DFT results

| Formula | Space group | Theory | BeO–ZnO mixing energy (P63mc endmembers as reference) [meV atom⁻¹] |
|---|---|---|---|
| Be5ZnO6 | P31m, #157 | MACE-MPA-0 (machine-learned potential) | 39.19 |